First-principles data

PaLaO4 (No. 166) by PBEsol → density ρ 8.69 g/cc, E_hull (compound itself excluded from the hull) -141 meV atom⁻¹
In2ScF7 (No. 8) by r²SCAN → density ρ 4.64 g/cc, E_hull (compound itself excluded from the hull) 13 meV atom⁻¹, cohesion energy 4.69 eV/atom